{"formula": "orthorhombic BaSi3O7", "sg": "Ama2", "xc": "DFT (r2SCAN)", "modulus of elasticity in shear [GPa]": 35, "tensile modulus [GPa]": 86}